{"formula": "the reaction Ru(C2H5)Cp(CO)2* → Ru(C2H4)Cp(CO)2* + H* on Ru(10-15)", "xc": "harmonic transition-state theory on r²SCAN+rVV10//rev-vdW-DF2", "remark": "the same calculation in rev-vdW-DF2 missed its lab check on barriers", "log10 of the rate constant of the forward reaction in s⁻¹ at 200 °C": 1.0, "log10 of the rate constant of the forward reaction in s⁻¹ at 300 °C": 3.0, "log10 of the rate constant of the forward reaction in s⁻¹ at 400 °C": 4.4, "log10 of the reverse rate coefficient in s⁻¹ per surface site at 300 °C, for unit coverages of the reacting species": -14.5, "log10 of the reactive sticking coefficient at 300 °C": 0.0}
{"formula": "decomposition of surface-bound Si2H6 to surface-bound SiH3SiH2 and H on Mo(110) with 7.1 coadsorbed F atoms per nm²", "case": "1.12 nm² cell", "xc": "harmonic transition-state theory on rev-vdW-DF2", "remark": "this method missed its lab check on clean surfaces' barriers; the layer rearranges into a higher form than its reference, and a lower one may exist; an adsorbate has partly split; an adsorbed state may be short-lived; it may split as it lands; the barrier may be far too high, as the path may not begin at the reactant's lowest pose", "log10 of the rate constant of the forward reaction in s⁻¹ at 200 °C": 10.0, "log10 of the rate constant of the forward reaction in s⁻¹ at 300 °C": 10.7, "log10 of the rate constant of the forward reaction in s⁻¹ at 400 °C": 11.2}